DFT results

formula; space group; system; theory; remark; result
HMe-amd adsorbed on Al-terminated θ-CuAl2(001); -; HMe-amd: N,N'-dimethylacetamidine; rev-vdW-DF2; this method missed its lab check on binding energies; "ΔG_ads (harmonic approximation, 200 °C, 10 Pa) -0.54 eV; ΔG_ads (harmonic approximation, 300 °C, 10 Pa) -0.22 eV; ΔG_ads (harmonic approximation, 400 °C, 10 Pa) 0.10 eV"
the reaction Ir(hfac)* → Ir(CF3C(O)CC(CF3)O)* + H* on Ir(111); -; hfac: hexafluoroacetylacetonate; rev-vdW-DF2; -; "breaking C-H bond distance at the TS 1.50 Å; rigid-slab imaginary frequency at the first-order saddle point, given as a positive number 812 1/cm; transition-state net Bader charge of the adsorbate -0.39 e; ZPE correction to the forward barrier -0.22 eV"
SiC; F-43m; in shear on (111) along [1-10], other stresses relaxed; HSE06 on r2SCAN geometries; on a coarse k-mesh that may miss the band edges; band gap at the r2SCAN maximum stress 0.00 eV
amorphous InGaZnO_x (In/Ga/Zn molar ratio 3/1/1); -; "In atom (bonded to 5 O; 3.15 Å from the defect) at interstitial H (charge -1; as a hydroxyl; nearest metals In at 2.5 Å, Zn at 2.7 Å, In at 2.7 Å, In at 2.8 Å and In at 3.1 Å)"; HSE06 on r2SCAN geometries; "such values missed their lab check, which had only other elements; a learned potential made the glass; it may ionize in a larger cell; metals trap two of the electrons, and in HSE06 such forms are almost never as stable as charge +1; includes a lasting rearrangement of the glass"; ¹¹⁵In quadrupolar coupling constant C_Q 206 MHz
amorphous Al2SiO5 network; -; one Ar atom, most favorable site in one cell, center to nearest glass atom 2.91 Å before insertion, shortest contact after insertion 3.00 Å for Ar–O; r2SCAN on r2SCAN+rVV10 geometries; "not checked against measurements; a learned potential made the glass; bonds of the glass change"; E(host + dissolved gas) − E(host) − E(free gas) 0.02 eV
otherwise H-covered Si(001)-2×1; -; reaction CH3* + H* → CH4(g) (recombinative desorption) at the two atoms of one dimer (Ge-CH3 and Ge-H), 2.36 nm² cell; rev-vdW-DF2//r2SCAN+rVV10; r2SCAN+rVV10 missed its lab check on barriers; "forward activation energy 2.26 eV; activation energy of the reverse reaction starting from the adsorbed products 1.56 eV"
gas-phase dissociative ionization e⁻ + ZrMe4 → ZrMe3 + CH3⁺ + 2 e⁻; -; -; ωB97M-V//ωB97X-D3(BJ); not checked against measurements; thermochemical reaction threshold ΔE(0 K) 12.97 eV
bare (0001) face of ruthenium; -; "reaction HfCp(NMe2)3 → C11H22HfN3* + H* (by C-H scission; HfCp(NMe2)3 = (cyclopentadienyl)tris(dimethylamido)hafnium) at a full inhibitor layer of butanal (bound by butanal → C4H7O* + ½ H2; 3.8 per nm²), A = 1.57 nm², P = 10 Pa"; transition-state theory on optB88-vdW//r2SCAN+rVV10; "not checked against measurements; an unconfirmed saddle; with estimated vibrations"; "Arrhenius activation energy of the surface reaction starting from the adsorbed state at 250 °C 0.94 eV; common logarithm of the forward reaction rate coefficient (per second, from the adsorbed state) at 250 °C -0.7; log10 of the reactive sticking coefficient at 250 °C -11.6"
InGaZnO4; P2/m, monoclinic; (V_O + V_Ga) complex, ordered-cation cell, O site, neighbours 2 Ga + 2 Zn, d_avg = 1.99 Å, M = 1 μB (q = +2), M = 2 μB (q = +1), metastable at q = +2; DD-r2SCAN; "may be a broken-symmetry spin state; one charge is never the lowest (negative U); such values missed their lab check"; luminescence band width at 0 K for capture of an electron by the defect with charge +2 0.49 eV
atomic Cl adsorbed on fluorinated bixbyite Y2O3(111), with 3.1 bridging F per nm²; -; coverage 0.52 per nm²; RPBE-D3//r2SCAN+rVV10; "not checked against measurements; a self-trapped state could be lower; the gap nearly closes, so it's sensitive to the cell and method"; "adsorption energy (negative if bound) -2.10 eV; adsorption energy per half Cl2 molecule consumed, free Cl2 as reference -0.81 eV"
amorphous In-Zn mixed oxide with a molar In-to-Zn ratio of 1:2; -; "Zn atom (bonded to 4 O; 3.54 Å from the defect) at an O vacancy holding two H (charge +2; as one H on metal and a hydroxyl; the missing O was bonded to 2 In and 2 Zn; nearest metals Zn at 1.9 Å, In at 2.0 Å, In at 2.3 Å, Zn at 3.0 Å and Zn at 3.5 Å)"; DFT (r2SCAN); "such values missed their lab check; a learned potential made the glass"; "nuclear quadrupole coupling constant C_Q of ⁶⁷Zn -12.4 MHz; electric-field-gradient (EFG) asymmetry η 0.68"
monoclinic ZrO2; -; V_O defect, at the O site with 4 Zr neighbors (average distance 2.21 Å), spin moment 1 μB in the +1 charge state and 0 μB in the 0 charge state, with the +1 charge state in a metastable structure; HISS; such barriers missed their lab check, and real ones can be far lower; "classical electron-capture energy barrier from the crossing of the configuration-coordinate curves, initial charge +1 0.21 eV; Marcus barrier for electron capture in charge state +1 0.19 eV"
the gas-phase dissociative ionization e⁻ + VOBr → VO⁺ + Br + 2 e⁻; -; -; ωB97M-V//ωB97X-D3(BJ); not checked against measurements; thermochemical reaction threshold ΔE(0 K) 11.04 eV
baddeleyite-type HfO2; -; (Sn_Hf + Si_Hf) complex, charge -2, C1 symmetry, local vibrational mode: the highest of 3, mainly a stretch of O-Si; PBEsol at r2SCAN's lattice; "its lab check passed, but had no case like this; the structure may be metastable in r2SCAN"; vibrational frequency in the harmonic approximation 919 1/cm
otherwise clean GaAs(111)A-2×2; -; "reaction AsH3(g) + CH3* → AsH2* + CH4(g) (exchange with a surface group; the molecule's H atom bonds to the surface group's C atom, and the rest of the molecule stays on the surface) at a surface Ga atom, next to an H-covered As atom, in-plane cell area 1.66 nm²"; transition-state theory on r2SCAN+rVV10; not checked against measurements; "log₁₀ of the rate of crossing the barrier from the gas, per free site, in s⁻¹, at p = 1 Torr and T = 400 °C -1.9; log₁₀ of the rate of crossing the barrier from the gas, per free site, in s⁻¹, at p = 1 Torr and T = 550 °C -1.1; log₁₀ of the rate of crossing the barrier from the gas, per free site, in s⁻¹, at p = 1 Torr and T = 700 °C -0.6; log10 of the rate constant in s⁻¹ from the adsorbed state at 400 °C 4.7; log10 of the rate constant in s⁻¹ from the adsorbed state at 550 °C 6.0; log10 of the rate constant in s⁻¹ from the adsorbed state at 700 °C 6.9"
polar orthorhombic Hf0.5Zr0.5O2 (space group 29) with a cation-site Sn fraction of 6.25%; -; (001) film with ε_xx = ε_yy = -2% in the film plane, one quasirandom Hf15Zr15Sn2O64 supercell, monodomain, index 1 for the long axis, index 3 for the polarization direction relative to fluorite; DFT (LDA); not checked against measurements; "e33 piezoelectric coefficient -1.13 C/m²; e31 piezoelectric coefficient -0.87 C/m²; e32 piezoelectric coefficient -1.62 C/m²; e15 piezoelectric coefficient -0.04 C/m²; e24 piezoelectric coefficient 0.81 C/m²"